DFT results

HSE06 gives oxygen vacancy with incorporated sulfur near the interface between amorphous Al2O3 and the amorphous In3GaZn2O8 beneath it (at a depth of 0.4 Å in amorphous Al2O3 from interface 1) (remark: one site in one model; one charge is only metastable; the passivant doesn't stay bonded at the defect; its depth differs with its charge; this method missed its lab check) an ε(+4/+3) − E_VBM, a-In3GaZn2O8 of 2.63 eV. r2SCAN gives Zn2SnO4 (P4122) containing 7.7×10²⁰ cm⁻³ substitutional Ti on Zn sites (3.12% site fraction) (periodically repeated neutral dopants, site with 6 O neighbors, r2SCAN lattice constants of the pristine host, no SOC) (remark: the same calculation in HSE06 missed its lab check) a ΔEBM (pristine host, rigid-band model, equal electron density) of 0.963 eV, an optical effective mass for the same electron doping modeled by a rigid Fermi-level shift in the undoped host of 0.399 m_e and an unscreened free-carrier plasma energy from rigid filling of the undoped host's conduction bands to the same electron concentration of 1.63 eV. r2SCAN predicts that a Zn atom (with a share of the trapped electrons; neighbours O at 1.97, 2.04 and 2.13 Å; nearest metal In at 2.57 Å; 2.4 Å from the defect) at interstitial H (charge -1; as a hydroxyl; nearest metals Zn at 2.4 Å, Zn at 2.4 Å, Zn at 2.4 Å, Ga at 2.6 Å and In at 2.7 Å) in amorphous InGaZnO_x (In/Ga/Zn molar ratio 1/3/2) (remark: not checked against measurements; a learned potential made the glass; metals trap two of the electrons, and in HSE06 such forms are almost never as stable as charge +1; includes a lasting rearrangement of the glass; without the cell's charged background, about 0.2 eV higher per unit of positive charge; with the core hole its sign may differ) has an initial-state zinc 1s core-electron binding energy minus its mean value in the film without defects of 0.26 eV and an initial-state ΔBE(Zn 1s) vs. the same atom without the defect of 0.28 eV. rev-vdW-DF2 gives SiH3SiHSiH3 adsorbed on Si-terminated NiSi2(111) precovered with 5.2 CH2CHCH2 per nm² (1.15 nm² cell) (remark: this method missed its lab check on clean surfaces; the surface itself rearranges; the layer has a lower arrangement that the search missed; the search may have missed a lower arrangement of the layer) a reaction energy of formation from gaseous SiH4 and gaseous H2 of 0.61 eV and a change in adsorption energy relative to the clean surface (positive = weaker binding) of 1.46 eV. r2SCAN predicts that an O atom (bonded to 1 In, 1 Ga and 1 Zn; 3.85 Å from the defect) at interstitial H (charge -1; as a hydroxyl; nearest metals Zn at 2.5 Å, In at 2.5 Å, Zn at 2.5 Å, In at 2.6 Å and Zn at 2.6 Å) in amorphous InGaZnO4 cooled from the melt at 3 K/ps (remark: such values missed their lab check; a learned potential made the glass; it may ionize in a larger cell; metals trap two of the electrons, and in HSE06 such forms are almost never as stable as charge +1; includes a lasting rearrangement of the glass) has an electric quadrupole coupling constant C_Q of the O-17 nucleus of 5.40 MHz and an asymmetry ηQ of the quadrupole coupling tensor of 0.21. HSE06 on r2SCAN+rVV10 geometries gives γ-InSe (R3m) doped with As on 6.25% of the Se sites (1.1×10²¹ cm⁻³) (no SOC, bulk layered, periodic neutral dopants at the undoped r2SCAN+rVV10 lattice constants, 3m site beside 3 In, lower half of the layer in z) (remark: not checked against measurements; another form is close in energy, and other methods may prefer it) a number of free holes per dopant atom of 1. r2SCAN+rVV10//rev-vdW-DF2 gives the HCl* → Cl* + H* elementary step on the (111) facet of CoSi2 (Si termination, 5.4 N/nm² precoverage) (lateral cell area: 1.12 nm²) (remark: the same calculation in rev-vdW-DF2 missed its lab check on clean surfaces' barriers; the surface itself rearranges; counts from the reactant's rearranged layer; may include a further rebuilding of the surface; the layer is metastable) a transition-state level on the energy profile, with the gas-phase reactant as zero of -0.06 eV and a change in apparent activation energy relative to the clean surface, both measured from the gas phase of -0.06 eV. HSE06 on r2SCAN geometries gives an O atom (bonded to 2 Ga and 1 Zn; 3.87 Å from the defect) at interstitial H (charge -1; as a hydroxyl; nearest metals Ga at 2.5 Å, Ga at 2.7 Å, Ga at 3.1 Å, Ga at 3.3 Å and Ga at 3.3 Å) in amorphous Ga-Zn oxide (Ga:Zn = 2:1) (remark: such values missed their lab check; a learned potential made the glass; metals trap two of the electrons; includes a lasting rearrangement of the glass) an electric quadrupole coupling constant C_Q of the O-17 nucleus of 6.41 MHz. rev-vdW-DF2 predicts that a cluster of 5 W atoms on the bare monoclinic WO3(001) surface (adsorption only, no surface reaction) (remark: the same calculation in r2SCAN+rVV10 missed its lab check; an atom lies within the surface; may include a change of the surface itself; the flat form isn't level) has an E(heaped or upright) − E(flat-lying) of -1.93 eV. HSE06 predicts that the Nb_Zr-Cl_O associate in m-ZrO2 (charge +1, spin 1/2, on the O site with 3 Zr at a mean 2.09 Å, about C1 symmetry, nucleus: Nb with 6 O at 2.03 to 2.20 Å and 1 Cl at 2.37 Å, part of the defect and with the most spin) (remark: transition-metal guests' couplings missed their lab check; the orbital term is left out, and may be large) has a dipolar ⁹³Nb hyperfine coupling T (A∥ = A_iso + 2T) of -82.9 MHz. B3LYP-D4/C-PCM with no outer waters gives aqueous [Cd(C6H4O2)2(H2O)2]²⁻ (distorted trigonal bipyramidal, singlet, ligand bound by 3 phenolic O; ligand, in any protonation state: catecholate) a shortest bond length from Cd to the ligand's phenolic O of 2.182 Å, a longest bond length from Cd to the ligand's phenolic O of 2.233 Å and a Cd–OH₂ distance of 2.420 angstrom. RPBE//rev-vdW-DF2 predicts that the balanced reaction W(CO)6(g) + 3 H2O2(g) ⟶ W(s) + 3 H2(g) + 6 CO2(g) (remark: this method missed its lab check, putting depositions too far uphill) has a reaction energy without zero-point or thermal corrections of -10.26 eV, a reaction free energy at 200 °C with each gas at 1 bar of -13.34 eV, a reaction free energy at 300 °C with each gas at 1 bar of -13.86 eV and a reaction free energy at 400 °C with each gas at 1 bar of -14.39 eV. HSE06 predicts that near-interfacial V_O in an amorphous La2O3/HfO2 bilayer, both layers amorphous (4.1 Å from interface 2 in a-HfO2, coordinated by 3 Hf) (remark: one site in one model; this method missed its lab check) has a vertical transition level relative to the a-La2O3 valence band maximum, q = +1 → 0 of 4.05 eV, a reorganization energy in the final charge state, q = +1 → 0 of 0.91 eV, a vertical transition level relative to the a-La2O3 valence band maximum, q = 0 → +1 of 2.17 eV, a reorganization energy in the final charge state, q = 0 → +1 of 0.97 eV and a configuration-coordinate difference ΔQ between the +1 and 0 charge states of 4.3 amu^½ Å. r2SCAN gives an In atom (bonded to 5 O and 1 H; to 5 O without the defect; 2.38 Å from the defect) at interstitial H (charge -1; as H on metal; nearest metals Ga at 1.8 Å, In at 2.1 Å, In at 2.4 Å, In at 3.3 Å and Ga at 3.5 Å) in amorphous In-Ga-O with In:Ga = 1:2 (remark: such values missed their lab check, which had only other elements; a learned potential made the glass; usually not the lowest form at this charge; includes a lasting rearrangement of the glass) a ¹¹⁵In NMR quadrupolar coupling parameter C_Q of -233 MHz and an asymmetry ηQ of the quadrupole coupling tensor of 0.88. r2SCAN gives interstitial H in amorphous In2O3 (in cells of 150 atoms) (realization no. 5 of the 150-atom cell) (remark: a learned potential made the glass; not checked against measurements; the RPA puts such levels lower in energy; the trap may ionise in a larger cell) an Ec − E(+1/-1), lowest-energy site for each charge state of -1.58 eV. r2SCAN predicts that P21/c Hf0.75Zr0.25O2 with 3.12% of the cations replaced by Ba, charge-balanced by O vacancies at 1.56% site concentration (zero pressure, one Hf23Zr8BaO63 SQS) (remark: not checked against measurements) has a ΔE relative to the polar Pca2_1 phase of -41.4 meV per formula unit. r2SCAN on r2SCAN+rVV10 geometries predicts that a Mo atom (bonded to O and 4 Cl, and to O of the surface) of intact adsorbed MoOCl4 on OH-terminated anatase TiO2(001) (4.7 terminal OH nm⁻²) (surface coverage 0.78 nm⁻²) (remark: the real surface's full reconstruction is left out; less sure, as electrons probably drifted into a level that the hole pulls down) has a Bader charge on Mo in the core-hole state, including the charge of the hole of 2.07 e and a ΔN_Bader of the adsorbate (core-hole state minus ground state, overestimates charge transfer) of 0.21. HSE06-D3(BJ)//r2SCAN+rVV10 predicts that the reaction B-O-H* + SiH3(NiPr2) → B-O-SiH3* + HNiPr2 (next cycle's ligand exchange; following O-H* + BCl3 → O-BCl2* + HCl and then O-BCl2* + H2O → O-BCl(OH)* + HCl and then O-BCl(OH)* + H2O → O-B(OH)2* + HCl; the grafted B is bonded to one O of the surface) on α-cristobalite SiO2(101) with 4.9 single silanols per nm² (1.63 nm² cell) (remark: not checked against measurements) has an energy change on reactant adsorption (adsorbed minus separated) of -0.79 eV, an energy of the separated products relative to the separated reactants of -0.53 eV, an energy of the adsorbed products relative to the separated reactants, prior to desorption of -0.92 eV and a ΔE_des (gaseous product) of 0.39 eV. HSE06 gives Ni on Sn's site in rutile SnO2 [P42/mnm] (charge +1, spin 1/2, about C2v symmetry, nucleus: O with 1 Ni at 1.85 Å and 2 Sn at 2.11 Å, 3.78 Å from the atom with the most spin) a principal component of A(¹⁷O) with the smallest absolute value of 0.84 MHz, a ¹⁷O principal hyperfine coupling constant (middle by magnitude) of 3.73 MHz, a ¹⁷O HFC principal value Aii (greatest in magnitude) of 10.1 MHz and a core contribution to the ¹⁷O Fermi contact term of -1.09 MHz. PBEsol ΔSCF on r2SCAN+rVV10 geometries predicts that an I atom (bonded to H, and to Ni of the surface) of intact adsorbed HI on bare NiSi(010), in the setting Pnma, whose b is the shortest axis (coverage 0.89 per nm²) (remark: not checked against measurements; the thin slab distorts; the surface is metastable, as it has a lower form; at best metastable, as a reacted form is lower) has an I 3d5/2 BE shift (after adding the work function of the surface without adsorbates, reference: I attached to H in HI vapor) of -2.03 eV. TASK gives Sn_Ga + H near the interface of amorphous HfO2 on amorphous InGaZnO4 (at a depth of 1.2 Å in amorphous InGaZnO4 from interface 1) (remark: one site in one model; shallow levels aren't counted; includes a wider rearrangement of the stack) an equilibrium charge state over the entire bandgap of amorphous InGaZnO4 of 2 e. r2SCAN+rVV10 gives a C atom (bonded to H, 2 C and Ru, and to Mo of the surface) of intact adsorbed (2,4-dimethylpentadienyl)(ethylcyclopentadienyl)ruthenium on adsorbate-free Mo (110) facet (surface coverage 0.89 nm⁻²) (remark: partly dissociated, with a bond stretched by over 18%) a C–H bond length of 1.12 angstrom, a smallest bonded C–C distance of 1.44 angstrom, a maximum C–C bond length of 1.45 angstrom, a C–Ru bond length of 2.24 angstrom, a length of the C-Mo bond to the substrate of 2.45 angstrom and a perpendicular height above the outermost heavy atom of the adsorbate-free substrate of 2.5 angstrom. harmonic transition-state theory on rev-vdW-DF2 predicts that the reaction CH3C(CH2)OH* → CH3C(CH)OH* + H* on Al-terminated NiAl(100) (remark: this method missed its lab check on barriers; further bonds break past the saddle) has a log₁₀ of the forward rate constant kf (s⁻¹) at 200 °C of -1.0, a log₁₀ of the forward rate constant kf (s⁻¹) at 300 °C of 1.4, a log₁₀ of the forward rate constant kf (s⁻¹) at 400 °C of 3.2, a log10 of the site-normalized backward rate constant in s⁻¹ at unit coverages, 300 °C of 3.4 and a log10 of the reactive sticking probability at 300 °C of 0.0. r2SCAN-D4//ωB97X-D3(BJ) gives the gas-phase dissociative electron attachment e⁻ + Ni(OH)(dmap) → Ni(dmap) + OH⁻ (dmap: 1-dimethylamino-2-propoxo) (remark: not checked against measurements) a thermochemical threshold at 0 K of 2.72 eV.